{"compound": "gaseous Sn(NH2)⁺", "system": "singlet, cation of: amidotin", "method": "ωB97X-D3(BJ)", "ZPE [eV]": 0.654}
{"compound": "clean (110) facet of W", "system": "SiH2I2 adsorbed, in-plane cell area 1.13 nm²", "method": "optB88-vdW//r2SCAN+rVV10", "remark": "not checked against measurements; a lower, reacted state exists", "E_ads of the molecule (negative = bound) [eV]": -3.11}